[hybrid DFT (HSE06)] α-aluminium fluoride, substitutional Fe on the Al site (remark: less sure for a partly filled d or f shell; the host's gap may be too narrow; this method missed its lab check): charge-state transition level (−/0) referenced to the VBM = 6.52 eV, charge-state transition level (−/0) under the CBM = 4.02 eV
[r2SCAN+rVV10] a free-standing (01-11) film of 6 cation layers cut from hexagonal (P-3m1) La2O3, indexed on a 3.9 × 3.9 × 6.1 Å cell, at -2% biaxial strain, bare (remark: not checked against measurements; the k-mesh can miss a band edge): bulk-referenced electron affinity (average of the two surfaces) = 1.23 eV
[r2SCAN+rVV10] amorphous hydrogenated silicon carbonitride (a-SiCN:H) containing 39 at.% hydrogen (Si36N22C28H54 model), reaction Si-C + NH3 → Si-NH2 + H-C of one molecule with one Si-C bond, lowest of all such bonds tested (remark: barely checked against measurements; the glass is a bond-switching model; probably about 0.2 eV too low, to judge by coupled cluster on molecules): saddle-point energy (isolated molecule + pristine glass taken as zero) = 0.50 eV
[r2SCAN ΔSCF on r2SCAN+rVV10 geometries] amorphous SiO2 with 4.1 OH per nm², surface O atom (bonded to Si, and to C of the adsorbate; 2.1 Å below the adsorbate-free surface's top heavy atom) beside reacted acetone (inserted into a surface Si-O bond), coverage 0.69 per nm² (remark: its lab check passed, but had no case like this; one small patch, and a learned potential made the glass; the surface is metastable, as it has a lower form; other products may be lower): O 1s XPS binding energy referred to the vacuum level of the surface before adsorption and calibrated to a single measured peak = 538.12 eV, E_B(O 1s) − E_B(substrate O 1s) = -0.09 eV, initial-state contribution to the O 1s core-level shift relative to the substrate peak = 0.08 eV, final-state relaxation term in BE(O 1s) − BE(substrate O 1s) = -0.17 eV
[DFT-PBEsol] wurtzite GaN with 16.7% Lu on the cation sublattice, (0001)-oriented film at 0% biaxial strain, single Ga40Lu8N48 special quasirandom structure (remark: not checked against measurements): longitudinal sound velocity v_33^D = 6.50 km/s
[transition-state theory on optB88-vdW//r2SCAN+rVV10] clean C54-TiSi2(001) surface, HfCl4 adsorbed on a full inhibitor layer of butylphosphonic acid (bound by BuPO3H2 → PC4H10O3* + H*; 3.8 per nm²), surface cell area 1.57 nm², p = 10 Pa (remark: not checked against measurements; the slab has a lower form; with estimated vibrations): log10 θ_eq of the intact molecule at 250 °C, neglecting reactions = -1.1
[r2SCAN+rVV10] adatom of S on free-standing monolayer MoS2 (2H) under 2% biaxial compression: lowest-energy charge state for a mid-gap Fermi level = 0.00 e
[ωB97X-D3(BJ)] gaseous Si(OMe)2(OtBu)⁻, singlet, anion of: (tert-butoxo)dimethoxosilicon: zero-point energy = 5.720 eV
[r2SCAN+rVV10] Mg-Ta co-doped wurtzite AlN with 16.7% Mg and 8.33% Ta on the cation sites, (0001)-oriented film at +2% biaxial strain, single Al36Mg8Ta4N48 special quasirandom structure, monodomain: frozen-ion piezoelectric stress coefficient e33 = -0.34 C/m², internal-strain term of e33 = 2.72 C/m², clamped-ion elastic constant C33 = 392 GPa
[DD-r2SCAN] α-germanium, substitutional Cr impurity, lowest-energy structure taken separately for each charge: principal value of the isotropic elastic dipole tensor, P, for q = 0 (positive = expansive) = 1.3 eV
[DFT (r2SCAN)] 4H-silicon carbide, substitutional S on the C site, 4H polytype, charge 0, on the C site with 4 Si at 1.88 to 1.90 Å, atom: C with 4 Si at 1.84 to 1.90 Å, 3.2 Å from the defect: ground-state Bader charge of C = -2.73 e, change in C Bader charge relative to the perfect crystal = 0.00 e
[r2SCAN+rVV10] gamma-InSe [R3m], F on Se's site, on the 3a site with 3 In neighbours at a mean 2.65 Å: Q_Bader(F), q = +1 = -0.81 e, Q_Bader(F), q = -1 = -0.82 e
[r2SCAN+rVV10] Ir_n cluster (n = 5) adsorbed on a 1T-phase PtSe2 monolayer, minimum-energy configuration found, non-reacted with the surface (remark: this method missed its lab check; rests on an intact structure that is metastable against reacting with the surface; the program warned about an electronic state): binding energy per atom relative to isolated adatoms (positive = bound) = 1.92 eV, E_detach (one atom to an isolated adatom) = 2.86 eV, ΔE per atom relative to bulk metal = 2.78 eV, average energy per atom needed to remove all atoms of the cluster from the surface to vacuum as free atoms = 4.80 eV, energy cost of dividing into two surface-bound clusters with 3 and 2 atoms = 4.16 eV
[LC-ωPBE-D3(BJ)/SMD//B3LYP-D4 with no outer waters] ligand exchange [Hf(OH)4(H2O)2] + C6H6O2 → [Hf(C6H4O2)(OH)2(H2O)2] + 2 H2O in water, ligand, in any protonation state: catecholate (remark: not checked against measurements, and ωB97M-V/SMD's mean absolute error on binding constants is 8.1 log units): decadic logarithm of K_eq at 25 °C = 6.1
[ωB97M-V//ωB97X-D3(BJ)] the gas-phase dissociative electron attachment e⁻ + SnH2(NH3) → SnH(NH3) + H⁻ (remark: not checked against measurements): thermochemical threshold at 0 K = 2.01 eV
[DFT (r2SCAN)] amorphous In-Ga-Zn-O (In:Ga:Zn = 2:1:1), In atom (bonded to 5 O at 2.07 to 2.40 Å), sample 4, generated by quenching, no defect introduced (remark: such values missed their lab check, which had only other elements; a learned potential made the glass; the sign means little, as η is near 1): ¹¹⁵In quadrupolar coupling constant C_Q = 345 MHz, EFG asymmetry parameter η = 0.91